Simulation summary

compound; system; functional; remark; log10 of the uptake rate on Si3N4 over that on SiO2 (150 °C); log10 of the uptake rate on Si3N4 over that on SiO2 (250 °C)
NH2/NH-terminated a-Si3N4 (4.3 and 4.3 nm⁻², respectively) versus OH-terminated a-SiO2 (4.1 nm⁻²); "initial uptake of HfCl4 after the inhibitor (dimethylamino)trimethylsilane (100 Pa; a layer with a one-molecule gap in each cell wherever it stays), P_prec = 10 Pa"; transition-state theory on r²SCAN+rVV10 (no better than guessing on published processes); "this method missed its lab check on sticking probabilities; first steps on ideal surfaces, not a film's selectivity; one patch of a glass that a learned potential made; the slab has a lower form; this approach missed its lab check on selectivity; uptake on Si3N4 may be too high; uptake on SiO2 may be too high"; 1.5; 2.0